First-principles data

Within ωB97M-V//ωB97X-D3(BJ), the gas-phase abstraction pathway from HfI₄ + GeH₃ to HfI₃ + GeH₃I (remark: this method missed its lab check on activation energies; the saddle lies below the separated products; part of the path wasn't followed, so the barrier may be higher; strong spin-orbit coupling is left out) is found to have a transition-state enthalpy at 298 K (relative to the separated reactants, doublet path) of 35.5 kJ/mol.